First-principles data

Al3Ca3N5 in No. 2 by r²SCAN → shear modulus 65 GPa, Young's modulus of elasticity 165 GPa
rock-salt nickel(II) oxide by HSE06, on the structure from r2SCAN+U → ion-clamped dielectric constant from the HSE06 hybrid functional 5.11; vs lab value: electronic permittivity 5.4
YMgGa3 in Cmcm by anisotropic Eliashberg theory in r2SCAN → superconducting transition temperature from anisotropic Eliashberg theory in r2SCAN, including any correction for spin-orbit coupling 1.0 K
FeY3Ge3 in No. 12 by r²SCAN → largest atom-resolved magnetic moment 2.59 Bohr magnetons, spontaneous magnetization 0.00 T, modulus of the electron spin polarization P(EF) 0.00 %, FM stabilisation energy against the most favourable competing order -90 meV per magnetic atom